alpha-quartz SiO2 [P3221], B on Si's site next to interstitial F, charge -1, spin 1/2, about C1 symmetry, nucleus: O with 2 Si at 1.68 to 1.85 Å, 2.01 Å from the atom with the most spin / r²SCAN on HSE06 geometries (remark: in a test radical the isotropic part was over 25% off the all-electron value) / Fermi contact hyperfine coupling a$_{iso}$ of ¹⁷O -45.7 MHz / ¹⁷O dipolar hyperfine coupling T (A∥ = a$_{iso}$ + 2T) -84.6 MHz